At the r²SCAN level, Ba9BiAs2O3 [P-3m1] (remark: doubtful: the cell and its end members may not have kept one structure) shows an energy of mixing from Ba3BiO and Ba3AsO in the Pm-3m structure of 4.135 meV/atom.